With RPBE, we obtain for Au diffusion along the coincidence interface of Rh(111) with Ti-terminated TiN(111) (matched at 16:13 surface cells, rotated by 13.9°, TiN strained by -0.4% and -0.4%) (remark: the same calculation in r2SCAN missed its lab check; an idealized interface; metastable, as the host can rebuild around the defect) a migration energy of the Au–vacancy pair on Rh sites along [-101] of 1.70 eV and a migration energy of the Au–vacancy pair on Rh sites along [1-21] of 1.70 eV.